DFT results

According to r2SCAN meta-GGA, Zr4NiCo (I422) has an average DOS within approximately ±0.4 eV of the Fermi level of 1.135 states/eV per atom.